| formula | system | functional | remark | result |
|---|---|---|---|---|
| elementary step CH3C(C)CHC* + * → CH2C(C)CHC* + H* on Ru(0001) | - | rev-vdW-DF2 | this method missed its lab check | energy barrier for the surface reaction from the adsorbed initial state 0.77 eV |
| reaction MoO(EtCp)* → MoO* + (EtCp)* on Mo(110) | - | rev-vdW-DF2 | this method missed its lab check; the saddle has no imaginary mode on a rigid slab | energy barrier for the surface reaction from the adsorbed initial state 0.84 eV |
| reaction Ir(acac)(CO)2* → Ir(CH3C(O)CC(CH3)O)(CO)2* + H* on Ir(111) precovered with 1.2 acac per nm² | 1.61 nm² cell, acac: acetylacetonate | optB88-vdW//rev-vdW-DF2 | the same calculation in rev-vdW-DF2 missed its lab check on clean surfaces' barriers | energy barrier for the surface reaction from the adsorbed initial state 1.02 eV; E_TS relative to the gas-phase reactant -1.84 eV; change in transition-state energy from the clean surface, with both energies relative to the gas -0.06 eV |